DFT results

PBEsol predicts that Ca4Ge2LaLuN2 [P4/mmm] (2 + 2 superlattice) has an average volume per atom of 21.3 Å3/atom.
PET-OMat-S (machine-learned potential) predicts that Mn2FePb3 [Cmmm] has an average volume per atom of 19.4 Å3/atom.
OFR2 gives Nb5Pd [P4/mmm] an average volume per atom of 17.2 Å3/atom.
PBEsol gives SnSiO4 [I41/a] an average volume per atom of 9.8 Å3/atom.